Computed values

## non-crystalline In–Ga–Zn oxide with [In]:[Ga]:[Zn] = 2:3:1, O vacancy (charge +1; the missing O was bonded to 1 In and 2 Ga; nearest metals Ga at 1.8 Å, In at 2.0 Å, Ga at 2.2 Å, Zn at 3.0 Å and In at 3.2 Å)
HSE06 on r²SCAN geometries results
remark: not checked against measurements; a learned potential made the glass; this form is never the stable one in HSE06
standard deviation of the whole ESR pattern from In, Ga and H hyperfine splittings: 100.3 mT
standard deviation of the whole ESR pattern from In, Ga and H hyperfine splittings (without the nucleus that adds most): 51.8 mT
participation ratio of the spin (as a share of a cell of about 170 atoms): 0.042